formula; symmetry; theory; result
ordered ZnGa0.5Al0.5; P4/mmm; r²SCAN; atomic volume 15 Å³/atom
VMn3Mg2S8; C2/m; r²SCAN; enthalpy of formation -1.1 eV per atom